DFT results

| formula | space group | system | method | remark | net spin moment of the cell [μB] | largest spin moment on one atom [μB] |
|---|---|---|---|---|---|---|
| spinel ZnGa2O4 | Fd-3m | Ti substituting for Zn, 25% Ti | r²SCAN | doubtful: the moment doesn't fit the electron count, so bands are partly filled on this k-mesh | 1.708 | 1.246 |